Task: estimate the HSE06 result for TaNbRu (space group I4mm).
Answer: volume 16.4 Å³ per atom